First-principles data

compound, system, functional, remark, result
*CH3C(CH2)NH → *CH2C(CH2)NH + *H on the Hf/N-terminated HfN(100) facet, -, harmonic transition-state theory on optB88-vdW//rev-vdW-DF2, the same calculation in rev-vdW-DF2 missed its lab check on barriers, "log10 of the forward rate constant in s⁻¹ (200 °C) 2.0; log10 of the forward rate constant in s⁻¹ (300 °C) 3.7; log10 of the forward rate constant in s⁻¹ (400 °C) 5.0; log10 of the backward rate constant in s⁻¹ (300 °C, per site at unit coverages) 1.4"
"BaTiO3 (perovskite, 8 f.u. cell, 2 Ca in place of Ba, 2 Zr in place of Ti)", "one special quasirandom structure, stress-free, monoclinic Cm", r2SCAN+rVV10, not checked against measurements; its symmetry isn't settled, calculated band gap 2.83 eV